Task: estimate the GW (G0W0@HSE06) result for Al3ScO6 in R-3, rhombohedral.
Answer: calculated bandgap energy 7.31 eV

Q: What does SevenNet-l3i5 (machine-learned potential) give for Cs2AgCl in P4/mmm?
A: The bulk modulus B is 10 GPa.